GaP (F-43m), under uniaxial tension along [111], all other stress components relaxed by DFT (r2SCAN) → interatomic distance of the most elongated Ga-P neighbor pair at 12.5% strain in tension 2.623 Å, interatomic distance of the most elongated Ga-P neighbor pair at 15% strain in tension 2.710 Å, interatomic distance of the most elongated Ga-P neighbor pair at 17.5% strain in tension 2.811 Å